Calculated properties

[r2SCAN+rVV10] clean W(110), reaction Si2Cl6 → Si(SiCl3)Cl2* + Cl* at a full inhibitor layer of (dimethylamino)trimethylsilane (bound by SiMe3(NMe2) → SiC5H14N* + ½ H2; 2.0 per nm²), less one molecule per cell,, surface cell area 1.48 nm² (remark: not checked against measurements; an unconfirmed saddle; other bonds change too): transition-state energy referenced to the reactants at infinite separation = -4.23 eV, shift of the transition-state energy by the inhibitor, inhibited less uninhibited surface, each at its best site = -3.48 eV
[DFT (r2SCAN)] Ti [No. 194], Cu in solid solution (remark: this method missed its lab check): activation energy for interstitial diffusion at equilibrium, referenced to the most stable site = 2.02 eV
[HSE06 on r2SCAN+rVV10 geometries] Er-doped wurtzite GaN with Er on 50% of cation sites, no applied stress, one SQS realization with cell contents Ga24Er24N48 (remark: this method missed its lab check; 4f levels left out): theoretical band gap Eg (counting any defect levels) = 3.0 eV
[LAK ΔSCF on r2SCAN geometries] amorphous InGaZnO4, Ga atom (neighbours O at 1.80, 1.86 and 1.87 Å; H at 1.60 Å; nearest metal In at 2.95 Å; 1.6 Å from the defect) at interstitial H (charge -1; as H on metal; nearest metals Ga at 1.6 Å, Zn at 1.8 Å, Zn at 2.9 Å, Zn at 3.2 Å and Zn at 3.3 Å) (remark: not checked against measurements; a learned potential made the glass; the structure isn't a minimum in HSE06; usually not the lowest form at this charge; without the cell's charged background, about 0.2 eV higher per unit of positive charge): ΔBE(Ga 2p) relative to the Ga mean in the defect-free film = -0.05 eV